orthorhombic RbO2Cl (space group Cmcm), +5.4% shear strain between [001] and [100] by HSE06+BSE → lowest direct exciton binding energy 3.398 eV, lowest dipole-allowed exciton energy 3.872 eV
monoclinic RbAuO2 (space group C2/m), on the lattice of KAuO2 by HSE → threshold energy for strong absorption (10 per micrometer) 4.562 eV, reflectivity at 589 nm 11.41 %, refractive index at 589 nm 2.020, k (589 nm) 0.000, refractive index at 193 nm 1.933, k (193 nm) 0.837
Cs2LiIrBr6 (space group P-3m1) by rSCAN (remark: doubtful: it includes the strain energy of another functional's geometry) → ΔHf -1.47 eV per atom
tetragonal FeCuC5N6O (space group I4mm), +1.2% biaxial strain in the (001) plane by HSE → maximum spin magnetic moment on a single atom 0.806 μ_B, strain energy per atom 2.890 meV atom⁻¹, mean biaxial stress (tension positive) 1.877 GPa
InAl3Sb2P2 (space group P3m1) by PET-MAD-S 1.6 (machine-learned potential) (remark: without LO-TO splitting) → highest Γ-point phonon frequency 427 cm^-1
rhombohedral ordered Mg0.75Zn0.25S0.25Te0.75 (space group R3m) by r²SCAN → ΔHf -1.04 eV per atom
MnRhPtGa (space group F-43m), on the lattice of MnRhPtAl by GGA-PBEsol (remark: without LO-TO splitting) → highest Γ-point phonon frequency 241 cm^-1
hexagonal Ti2TaB6 (space group P6/mmm) by DFT-LDA → electronic density of states near the Fermi level (within about 0.2 eV) 0.211 states/eV per atom
tetragonal HfTiAg (space group P4/nmm) by MACE-MPA-0 (machine-learned potential) → average volume per atom 18.8 Å³ per atom
tetragonal Y2SiAlC (space group P4/mmm), on the lattice of Y2GaAlC by vdW-DF2 → electronic density of states near the Fermi level (within about 0.2 eV) 0.525 states/eV per atom
trigonal ordered Mg0.5Zn0.5S (space group P3m1) by PBEsol+U → average volume per atom 20.6 Å³ per atom
Zn3Al (space group I4/mmm) by GGA-PBEsol → electronic density of states near the Fermi level (within about 0.2 eV) 0.291 states/eV per atom, mean carrier speed at the Fermi energy 14.12 10⁵ m/s, direction-averaged Drude plasma frequency 11.72 eV, ħω_p,ab 11.83 eV, ωp ∥ c 11.49 eV, ⟨ρλ⟩ (orientational average) 5.867 10⁻¹⁶ Ω m²
monoclinic Na2Al2P2S (space group C2/m) by PET-OMat-S (machine-learned potential) → lowest q = 0 optical phonon frequency ν_opt (minus sign if imaginary) 60.36 cm^-1, direction-averaged lattice contribution to the thermal conductivity at 300 K 1.454 W/(m K), isotopically pure lattice thermal conductivity κ_pure at 300 K, averaged over x, y and z 1.454 W/(m K)
rhombohedral TlScTe2 (space group R3m) by HSE → lowest q = 0 optical phonon frequency ν_opt (minus sign if imaginary) 43.10 cm^-1
K5AuCl4 (space group C2/m) by r2SCAN+SOC (remark: doubtful: it includes the strain energy of another functional's geometry) → ΔHf -1.82 eV per atom
Pt4Ge (space group Cmmm) by MACE-MPA-0 (machine-learned potential) → average volume per atom 16.5 Å³ per atom